{"formula": "Ru(0001), with a quarter layer of O in hcp hollows (2×2)", "case": "surface Ru atom (bonded to 9 Ru, and to O of the adsorbate; 1.1 Å below the adsorbate-free surface's top heavy atom; one of 2 alike) beside intact adsorbed Hf(OtBu)4, coverage 0.57 per nm²", "xc": "r²SCAN on r²SCAN+rVV10 geometries", "remark": "a bond of the surface opens", "Bader charge of Ru (ground state) [e]": 0.16, "Bader charge of Ru (with the core hole, counting its charge) [e]": -0.13, "range of the initial-state Ru 3d5/2 shifts over the like atoms (highest less lowest) [eV]": 0.09}
{"formula": "ScAl", "sg": "Pm-3m, No. 221", "case": "Ru diffusion via vacancies, on Al's site, paired with a vacancy of Al", "xc": "r2SCAN", "Bader charge of Ru (in the lowest state) [e]": -2.45, "magnetic moment of Ru (in the lowest state) [μB]": 0, "relaxation volume (in the lowest state) [Å³]": -10.0, "shortest Ru-Sc distance (in the lowest state) [Å]": 2.80, "shortest Ru-Al distance (in the lowest state) [Å]": 3.24}
{"formula": "Ta2C", "sg": "P-3m1, No. 164", "case": "migration of the Ru interstitial", "xc": "r2SCAN", "Bader charge of Ru (in the lowest state) [e]": -1.59}